Simulation summary

PBE0@PBE gives the (10-10) surface of wurtzite AlN (space group P63mc) (13.5 Å film) a calculated smallest direct gap of 4.743 eV. When bulk AlN (P63mc) is measured, the band gap is 6.23 eV (300 K).
PBEsol gives WNb2MoO10 (space group P-4m2) a density of states within about 0.4 eV of the Fermi level of 0.291 states/eV per atom.